Simulation summary

Task: estimate the r2SCAN meta-GGA result for TiCuGe (Pnma).
Answer: bulk modulus B 148 GPa

Task: estimate the HSE06+D3 result for Hg₂InGa₂AlS₈ (C2).
Answer: calculated band gap Eg 2.74 eV